Computed values

According to TM, a (10-11) slab of Ta3C2 (R-3c) (slab thickness = 9.0 Å) has a work function of 3.7 eV.
At the GGA-PBEsol level, a (11-20) slab of CdHg3Se2Te2 (R3m) (slab thickness = 8.9 Å) shows a surface energy of 0.2 J/m2.
According to r²SCAN, a neutral O vacancy (site 1 of 6) in Hf2SnGeO8 (Pmmm) (24-atom cell, from the pure elements) has a formation energy of 4.5 eV.
At the r²SCAN level, a Sb atom occupying a Te lattice site in CaGeTe2 (R-3m) (1 in every 14 substituted) shows a lattice constant a of 4.347 Å, a lattice constant c of 21.89 Å, a mean distance from the doped site to its 6 nearest neighbours of 3.019 Å and a change in volume per atom of -0.262 %.
At the HSE level, an In atom occupying a Zn lattice site in Sc2ZnO4 spinel (1 in every 4 substituted) shows a computed widest gap near the Fermi level of 3.648 eV and a computed gap between filled and empty levels of 0.000 eV.
According to mBEEF, the (110) surface of CrNi4 (I4/m) (11.7 Å film) has a density of states within about 0.2 eV of the Fermi level of 1.317 states/eV per atom.
According to SevenNet-l3i5 (machine-learned potential), a vanadium atom occupying a Ru lattice site in ruthenium monoboride (P-6m2) (1 in every 18 substituted) has a substitution energy of 0.5 eV.
According to r2SCAN+rVV10, a neutral native In interstitial in Co3In2O8 (C2/m) (cell size N_atoms = 26) (remark: doubtful: a label or description may not fit the structure that was computed) has a density of states within about 0.4 eV of the Fermi level of 0.261 states/eV per atom, a spin polarisation near the Fermi level of -9.39 %, a net spin moment of the cell of 3 μB and a largest spin moment on one atom of 1.609 μB.